Q: What does r2SCAN meta-GGA give for Nb5Si3 in P63/mcm?
A: The avg. Bader vol. (Nb) is 15.3 Å³ and the avg. Bader vol. (Si) is 17.8 Å³.

Task: estimate the r2SCAN meta-GGA result for MnNi7 in Fm-3m, No. 225.
Answer: avg. Bader vol. (Mn) 9.8 Å³ and avg. Bader vol. (Ni) 11.0 Å³

Task: estimate the r2SCAN meta-GGA result for AlSnAsO6 in P-31c.
Answer: avg. Bader vol. (Al) 3.1 Å³, avg. Bader vol. (Sn) 10.0 Å³, avg. Bader vol. (As) 5.7 Å³ and avg. Bader vol. (O) 11.6 Å³

Task: estimate the r2SCAN meta-GGA result for V3RhAu in I4mm.
Answer: avg. Bader vol. (V) 11.5 Å³, avg. Bader vol. (Rh) 17.0 Å³ and avg. Bader vol. (Au) 19.5 Å³

Task: estimate the r2SCAN meta-GGA result for LaZnGa3 in I4mm, No. 107.
Answer: avg. Bader vol. (La) 23.1 Å³, avg. Bader vol. (Zn) 17.3 Å³ and avg. Bader vol. (Ga) 19.6 Å³

Task: estimate the r2SCAN meta-GGA result for Pd3Pt4Ge in I4/mmm, No. 139.
Answer: avg. Bader vol. (Pd) 14.1 Å³, avg. Bader vol. (Pt) 16.5 Å³ and avg. Bader vol. (Ge) 11.8 Å³

Q: What does r2SCAN meta-GGA give for YPd3Al9 in R32?
A: The avg. Bader vol. (Y) is 15.9 Å³, the avg. Bader vol. (Pd) is 34.7 Å³ and the avg. Bader vol. (Al) is 11.9 Å³.

Task: estimate the r2SCAN+rVV10 result for Co2SnTa4Se12 in C2/m, No. 12.
Answer: avg. Bader vol. (Co) 11.1 Å³, avg. Bader vol. (Sn) 25.9 Å³, avg. Bader vol. (Ta) 13.1 Å³ and avg. Bader vol. (Se) 27.0 Å³

Task: estimate the r2SCAN meta-GGA result for V5S6 in P-31c, No. 163.
Answer: avg. Bader vol. (V) 10.0 Å³ and avg. Bader vol. (S) 21.6 Å³

Task: estimate the r2SCAN meta-GGA result for La(SeO3)F in P2_1/c, No. 14.
Answer: avg. Bader vol. (La) 18.1 Å³, avg. Bader vol. (Se) 14.6 Å³, avg. Bader vol. (O) 15.2 Å³ and avg. Bader vol. (F) 14.2 Å³

Q: What does r2SCAN meta-GGA give for Ba2Ag2Zn3 in C2/m?
A: The avg. Bader vol. (Ba) is 31.2 Å³, the avg. Bader vol. (Ag) is 29.4 Å³ and the avg. Bader vol. (Zn) is 23.3 Å³.

Task: estimate the r2SCAN+rVV10 result for BiRh2Te3 in P-3m1, No. 164.
Answer: avg. Bader vol. (Bi) 26.1 Å³, avg. Bader vol. (Rh) 18.4 Å³ and avg. Bader vol. (Te) 28.0 Å³

Task: estimate the r2SCAN+rVV10 result for CuSbS2 in P-1, No. 2.
Answer: avg. Bader vol. (Cu) 16.0 Å³, avg. Bader vol. (Sb) 22.7 Å³ and avg. Bader vol. (S) 26.2 Å³

Task: estimate the r2SCAN meta-GGA result for K2CaCeF8 in I-4m2, No. 119.
Answer: avg. Bader vol. (K) 17.4 Å³, avg. Bader vol. (Ca) 12.2 Å³, avg. Bader vol. (Ce) 15.1 Å³ and avg. Bader vol. (F) 15.1 Å³

Task: estimate the r2SCAN meta-GGA result for VNi4P2 in P4_2/mnm, No. 136.
Answer: avg. Bader vol. (V) 10.6 Å³, avg. Bader vol. (Ni) 10.5 Å³ and avg. Bader vol. (P) 13.9 Å³

Task: estimate the r2SCAN meta-GGA result for Sc5Cu2Sb in I4/mcm, No. 140.
Answer: avg. Bader vol. (Sc) 13.7 Å³, avg. Bader vol. (Cu) 26.9 Å³ and avg. Bader vol. (Sb) 39.2 Å³